Simulation summary

compound & case & functional & remark & result \\
\hline
isolated neutral Be–K diatomic system & lowest state found, head-on (180° c.m. scattering), c.m. energies & scalar-relativistic LDA & not checked against measurements & minimum internuclear distance at a collision energy of 1000 eV 0.2755 angstrom; minimum internuclear distance at a collision energy of 3000 eV 0.1516 angstrom \\
isolated neutral O–I diatomic system & lowest state found, head-on (180° c.m. scattering), c.m. energies & scalar-relativistic PBE0 & not checked against measurements & minimum internuclear distance at a collision energy of 1 eV 1.502 angstrom; minimum internuclear distance at a collision energy of 3 eV 1.442 angstrom; minimum internuclear distance at a collision energy of 10 eV 1.318 angstrom; minimum internuclear distance at a collision energy of 30 eV 1.154 angstrom; minimum internuclear distance at a collision energy of 100 eV 0.931 angstrom; minimum internuclear distance at a collision energy of 300 eV 0.694 angstrom \\